r2SCAN+SOC gives BAs in Fm-3m, cubic a density of states N(E) averaged over approximately EF ± 0.2 eV of 0.363 states/eV per atom and an average vF of 13.01 10⁵ m/s.
r²SCAN gives Hf2RhAu3 in P4mm, tetragonal ([110] axis strained uniaxially by +0.5%) a lattice constant a of 3.511 angstrom, a unit-cell edge length c of 8.672 angstrom, a density of 16.32 g/cm3, a mean NN distance of 2.818 angstrom, a minimum first-shell distance around Au of 2.795 angstrom and a largest Au–ligand distance in the first coordination shell of 3.020 angstrom.
r2SCAN+SOC gives HfZnCuAl in F-43m, cubic (remark: doubtful) a density of states N(E) averaged over approximately EF ± 0.2 eV of 0.272 states/eV per atom and an average vF of 5.479 10⁵ m/s.
HSE predicts that HfZr2TiN4 in Pmmm, orthorhombic (remark: doubtful: it includes the strain energy of another functional's geometry) has a ΔEf of -1.84 eV/atom.
GGA-PBEsol predicts that MgIr3 in Imm2, orthorhombic has a volume of 14.2 Å3/atom.
r2SCAN+SOC gives Zn3Mg in P63/mmc (on the lattice of Zn3Al) a density of states N(E) averaged over approximately EF ± 0.2 eV of 0.282 states/eV per atom.
HSEsol+SOC gives InSnSb in P3m1, trigonal ([0001] axis strained uniaxially by -0.75%) (remark: doubtful) an average vF of 10.22 10⁵ m/s.
HSE predicts that SrPtSi3 in I4mm has a lowest ω_opt(Γ) (< 0 if imaginary) of 124.8 cm^-1.
optB86b-vdW predicts that Zr2VMo3N6 in P312 has a density of states N(E) averaged over approximately EF ± 0.4 eV of 0.362 states/eV per atom.
MN12-SX gives SrAg2PbCl6 in R-3, rhombohedral ([1-100] axis strained uniaxially by +1.5%) a calculated smallest direct gap of 4.740 eV.
vdW-DF3-opt2 predicts that Ba2Ag2IBr5 in Cm, monoclinic has a calculated band gap Eg of 2.47 eV.
PBEsol0 predicts that VFeSb in F-43m (+1% uniaxial strain along [001]) has a calculated smallest direct gap of 2.762 eV.
HISS gives Cu2In in Cmcm, orthorhombic (under 4 GPa pressure) a calculated band gap Eg of 0.00 eV.
r2SCAN+rVV10 predicts that BaCrF6 in R-3m, rhombohedral (biaxially strained by +0.5% in the (0001) plane) has a net magnetization of 0.25 μB/atom.
LDA predicts that InGaAlP3 in Cc, monoclinic (remark: doubtful) has a me* of 0.35 m₀.
HSE gives K3SH in Pm-3m a ΔEf of -0.68 eV/atom.
r2SCAN+rVV10 predicts that Sn2Ge3SeTe4 in R3m has a volume of 28.2 Å3/atom.
GGA-PBEsol predicts that SrMg5As4 in P-3m1, trigonal has an elastic stiffness c13 of 28.34 GPa, an elastic stiffness c33 of 91.43 GPa, an elastic stiffness c44 of 31.83 GPa, a Poisson's ratio (Hill) of 0.267, a polycrystalline longitudinal sound velocity of 5.018 km s⁻¹ and a transverse elastic wave velocity in the polycrystal of 2.828 km s⁻¹.
MS1 gives Ca2Au2PAs in P3m1, trigonal (under 4 GPa pressure) (remark: doubtful) a volume of 20.7 Å3/atom.
r²SCAN gives Ti4IrAu in P4/mmm, tetragonal (remark: without LO-TO splitting) a highest Γ-point phonon frequency of 343 cm^-1.
r²SCAN gives Cr2MoRh9 in P-3m1, trigonal a density of states N(E) averaged over approximately EF ± 0.4 eV of 0.914 states/eV per atom, a spin polarization near the Fermi level of 28.31 % and a maximum spin magnetic moment on a single atom of 2.842 Bohr magnetons.
TM predicts that Ag5Cu3 in P4/mmm, tetragonal (remark: doubtful: it includes the strain energy of another functional's geometry) has a ΔEf of 0.09 eV/atom.
SCAN gives ZrInZn2 in I-4m2 a calculated band gap Eg of 0.00 eV.
PBEsol+D3(BJ) gives LaCuO2 in P63/mmc, hexagonal (remark: doubtful) a directionally averaged hole effective mass (harmonic mean) of 2.493 m₀.
LDA predicts that FeCo3Pt2 in P2/m, monoclinic has a density of states N(E) averaged over approximately EF ± 0.2 eV of 1.189 states/eV per atom, a spin polarization near the Fermi level of -49.37 % and a maximum spin magnetic moment on a single atom of 2.720 Bohr magnetons.
GGA-PBEsol gives MnAg8 in I4/mmm, tetragonal (remark: not the ground state) a ΔEf of 0.09 eV/atom.
r2SCAN+SOC gives MgRuPtAl in F-43m, cubic (remark: doubtful: it includes the strain energy of another functional's geometry) a ΔEf of -0.74 eV/atom.
rVV10 gives SbOF in P21, monoclinic a maximum phonon frequency at Γ (simulation cell) of 615.5 cm^-1.
HSE06+D3(BJ) predicts that 3R-MoS2 (under 1 GPa pressure) has a calculated band gap Eg of 1.17 eV.
LDA predicts that Cd3SeC3 in P-6m2 has a volume of 15.5 Å3/atom.
AM05 predicts that HfNbO4 in I-4m2, tetragonal (under 4 GPa pressure) has a volume of 13.1 Å3/atom.
r²SCAN gives Ti7NbC4 in R3m, rhombohedral (remark: doubtful) an e-ph resistivity at room temperature (I ∥ ab) of 65.95 μΩ cm, a c-axis electron-phonon resistivity at room temperature of 81.91 μΩ cm, an electron-phonon mass enhancement parameter λ of 0.493 and a 300 K electron mean free path of 6.830 nm.